First-principles data

Q: What does WC give for ZrSc3Ru4 (Im-3m)?
A: The D(E) averaged from about 0.4 eV below to about 0.4 eV above E_F is 0.730 states/eV per atom.

Task: estimate the SCAN result for bcc tantalum metal.
Answer: D(E) averaged from about 0.4 eV below to about 0.4 eV above E_F 1.242 states/eV per atom

Task: estimate the r2SCAN result for AgLi (P4/mmm) (1:1 superlattice).
Answer: D(E) averaged from about 0.4 eV below to about 0.4 eV above E_F 0.275 states/eV per atom, Drude ħω_p (rms average over x, y and z) 7.777 eV, unscreened plasma energy in the basal plane 7.855 eV, unscreened plasma frequency along c 7.620 eV, directionally averaged resistivity–mean free path product 9.632 10⁻¹⁶ Ω m² and ρλ figure of merit for basal-plane transport 9.499 10⁻¹⁶ Ω m²

Q: What does LDA give for C3GeSi4 (P-43m) (remark: doubtful)?
A: The D(E) averaged from about 0.4 eV below to about 0.4 eV above E_F is 0.092 states/eV per atom.

Task: estimate the PBEsol result for L12 Cu3Pt.
Answer: D(E) averaged from about 0.4 eV below to about 0.4 eV above E_F 0.409 states/eV per atom, G_Hill 63.67 GPa, Hill Young's modulus E_H 172.5 GPa, C11 244.8 GPa, C12 174.0 GPa and C44 94.32 GPa

Q: What does PBEsol+SOC give for rock salt hafnium mononitride (Fm-3m)?
A: The D(E) averaged from about 0.4 eV below to about 0.4 eV above E_F is 0.291 states/eV per atom.

Task: estimate the SCAN result for In4NP3 (P-43m) (remark: doubtful).
Answer: D(E) averaged from about 0.4 eV below to about 0.4 eV above E_F 0.036 states/eV per atom

Q: What does LDA give for BiPtSe (P2_13)?
A: The D(E) averaged from about 0.4 eV below to about 0.4 eV above E_F is 0.423 states/eV per atom.

Task: estimate the PBE result for Y2MgB6 (R-3m).
Answer: D(E) averaged from about 0.4 eV below to about 0.4 eV above E_F 0.315 states/eV per atom, G_Hill 130.1 GPa, Hill Young's modulus E_H 305.7 GPa, highest Γ-point phonon frequency of the simulation cell 677.6 1/cm, mixing enthalpy with respect to P6/mmm YB2 and P6/mmm MgB2 33.46 meV atom⁻¹ and Poisson's ratio ν_H in the Hill approximation 0.175

Task: estimate the r2SCAN result for NaTl-type LiZn (Fd-3m).
Answer: D(E) averaged from about 0.4 eV below to about 0.4 eV above E_F 0.292 states/eV per atom, Drude ħω_p (rms average over x, y and z) 8.062 eV and directionally averaged resistivity–mean free path product 8.512 10⁻¹⁶ Ω m²

Task: estimate the PBE result for RuGa (R-3m).
Answer: D(E) averaged from about 0.4 eV below to about 0.4 eV above E_F 0.773 states/eV per atom

Q: What does PBE give for α-elemental bismuth (remark: doubtful)?
A: The D(E) averaged from about 0.4 eV below to about 0.4 eV above E_F is 0.185 states/eV per atom.